Boltzmann equation in PET-MAD, on a structure that the potential relaxed and DFT didn't run on hexagonal Cs2BaP2 in #194, temperature: 300 finished: off-diagonal share of the lattice thermal conductivity at room temperature in an MLIP-based BTE calculation = 7 %, four-phonon scattering fraction for heat-carrying phonons at room temperature (BTE, MLIP) = 12 %, MLIP-BTE mean free path Λ50 at 50% thermal conductivity accumulation at room temperature = 13.1 nm
Boltzmann equation in PET-MAD, on a structure that the potential relaxed and DFT didn't run on tetragonal Cu2MgSiSe4 in #121, temperature: 300 finished: off-diagonal share of the lattice thermal conductivity at room temperature in an MLIP-based BTE calculation = 3 %, four-phonon scattering fraction for heat-carrying phonons at room temperature (BTE, MLIP) = 15 %, MLIP-BTE mean free path Λ50 at 50% thermal conductivity accumulation at room temperature = 107.2 nm
Boltzmann equation in PET-OMAD, on a structure that the potential relaxed and DFT didn't run on monoclinic scandium niobate in #12, temperature: 300 finished: off-diagonal share of the lattice thermal conductivity at room temperature in an MLIP-based BTE calculation = 6 %, four-phonon scattering fraction for heat-carrying phonons at room temperature (BTE, MLIP) = 6 %, MLIP-BTE mean free path Λ50 at 50% thermal conductivity accumulation at room temperature = 30.3 nm
Boltzmann equation in PET-MAD, on a structure that the potential relaxed and DFT didn't run on rhombohedral Co2Sn3Te3 in #148, temperature: 300 finished: off-diagonal share of the lattice thermal conductivity at room temperature in an MLIP-based BTE calculation = 2 %, four-phonon scattering fraction for heat-carrying phonons at room temperature (BTE, MLIP) = 4 %, MLIP-BTE mean free path Λ50 at 50% thermal conductivity accumulation at room temperature = 94.0 nm
Boltzmann equation in PET-OMAD, on a structure that the potential relaxed and DFT didn't run on orthorhombic gallium tantalate in #65, temperature: 300 finished: off-diagonal share of the lattice thermal conductivity at room temperature in an MLIP-based BTE calculation = 3 %, four-phonon scattering fraction for heat-carrying phonons at room temperature (BTE, MLIP) = 8 %, MLIP-BTE mean free path Λ50 at 50% thermal conductivity accumulation at room temperature = 27.4 nm
Boltzmann equation in PET-OMAD, on a structure that the potential relaxed and DFT didn't run on orthorhombic Cs2GeAs2 in #72, temperature: 300 finished: off-diagonal share of the lattice thermal conductivity at room temperature in an MLIP-based BTE calculation = 10 %, four-phonon scattering fraction for heat-carrying phonons at room temperature (BTE, MLIP) = 12 %, MLIP-BTE mean free path Λ50 at 50% thermal conductivity accumulation at room temperature = 10.0 nm
Boltzmann equation in PET-MAD, on a structure that the potential relaxed and DFT didn't run on orthorhombic K2SrMgI6 in #36, temperature: 300 finished: off-diagonal share of the lattice thermal conductivity at room temperature in an MLIP-based BTE calculation = 43 %, four-phonon scattering fraction for heat-carrying phonons at room temperature (BTE, MLIP) = 13 %, MLIP-BTE mean free path Λ50 at 50% thermal conductivity accumulation at room temperature = 7.3 nm
Boltzmann equation in PET-MAD, on a structure that the potential relaxed and DFT didn't run on AgInZrS4 in Imma, temperature: 300 finished: off-diagonal share of the lattice thermal conductivity at room temperature in an MLIP-based BTE calculation = 20 %, four-phonon scattering fraction for heat-carrying phonons at room temperature (BTE, MLIP) = 15 %, MLIP-BTE mean free path Λ50 at 50% thermal conductivity accumulation at room temperature = 9.7 nm
Boltzmann equation in PET-MAD, on a structure that the potential relaxed and DFT didn't run on orthorhombic Cs2TiO2Te in #36, temperature: 300 finished: off-diagonal share of the lattice thermal conductivity at room temperature in an MLIP-based BTE calculation = 29 %, four-phonon scattering fraction for heat-carrying phonons at room temperature (BTE, MLIP) = 29 %, MLIP-BTE mean free path Λ50 at 50% thermal conductivity accumulation at room temperature = 2.5 nm
Boltzmann equation in PET-MAD, on a structure that the potential relaxed and DFT didn't run on monoclinic Tl2Cu2HfS4 in #12, temperature: 300 finished: off-diagonal share of the lattice thermal conductivity at room temperature in an MLIP-based BTE calculation = 23 %, four-phonon scattering fraction for heat-carrying phonons at room temperature (BTE, MLIP) = 20 %, MLIP-BTE mean free path Λ50 at 50% thermal conductivity accumulation at room temperature = 4.4 nm
Boltzmann equation in PET-MAD, on a structure that the potential relaxed and DFT didn't run on orthorhombic Fr3CuSi4 in #59, temperature: 300 finished: off-diagonal share of the lattice thermal conductivity at room temperature in an MLIP-based BTE calculation = 13 %, four-phonon scattering fraction for heat-carrying phonons at room temperature (BTE, MLIP) = 10 %, MLIP-BTE mean free path Λ50 at 50% thermal conductivity accumulation at room temperature = 5.1 nm
Boltzmann equation in PET-MAD, on a structure that the potential relaxed and DFT didn't run on tetragonal CdIn2GeN4 in #121, temperature: 300 finished: off-diagonal share of the lattice thermal conductivity at room temperature in an MLIP-based BTE calculation = 0.0 %, four-phonon scattering fraction for heat-carrying phonons at room temperature (BTE, MLIP) = 7 %, MLIP-BTE mean free path Λ50 at 50% thermal conductivity accumulation at room temperature = 228.9 nm, lattice thermal conductivity κa at room temperature (Boltzmann transport, ML potential) = 34.63 W/m-K, BTE-calculated LTC along the b axis at room temperature using a machine-learning force field (MLFF) = 34.63 W/m-K, κph ∥ c (300 K, BTE, ML potential) = 31.36 W/m-K
Boltzmann equation in PET-MAD, on a structure that the potential relaxed and DFT didn't run on AgTaB2O6 in R-3, temperature: 300 finished: off-diagonal share of the lattice thermal conductivity at room temperature in an MLIP-based BTE calculation = 6 %, four-phonon scattering fraction for heat-carrying phonons at room temperature (BTE, MLIP) = 17 %, MLIP-BTE mean free path Λ50 at 50% thermal conductivity accumulation at room temperature = 11.3 nm, lattice thermal conductivity κa at room temperature (Boltzmann transport, ML potential) = 4.69 W/m-K, BTE-calculated LTC along the b axis at room temperature using a machine-learning force field (MLFF) = 4.69 W/m-K, κph ∥ c (300 K, BTE, ML potential) = 2.02 W/m-K
Boltzmann equation in PET-MAD, on a structure that the potential relaxed and DFT didn't run on trigonal PtHf2Se4S2 in #156, temperature: 300 finished: off-diagonal share of the lattice thermal conductivity at room temperature in an MLIP-based BTE calculation = 1 %, four-phonon scattering fraction for heat-carrying phonons at room temperature (BTE, MLIP) = 7 %, MLIP-BTE mean free path Λ50 at 50% thermal conductivity accumulation at room temperature = 65.6 nm
Boltzmann equation in PET-MAD, on a structure that the potential relaxed and DFT didn't run on LuAlO3 in Pnma, temperature: 300 finished: off-diagonal share of the lattice thermal conductivity at room temperature in an MLIP-based BTE calculation = 6 %, four-phonon scattering fraction for heat-carrying phonons at room temperature (BTE, MLIP) = 4 %, MLIP-BTE mean free path Λ50 at 50% thermal conductivity accumulation at room temperature = 56.0 nm
Boltzmann equation in PET-MAD, on a structure that the potential relaxed and DFT didn't run on orthorhombic BaScSiP3 in #63, temperature: 300 finished: off-diagonal share of the lattice thermal conductivity at room temperature in an MLIP-based BTE calculation = 3 %, four-phonon scattering fraction for heat-carrying phonons at room temperature (BTE, MLIP) = 6 %, MLIP-BTE mean free path Λ50 at 50% thermal conductivity accumulation at room temperature = 20.3 nm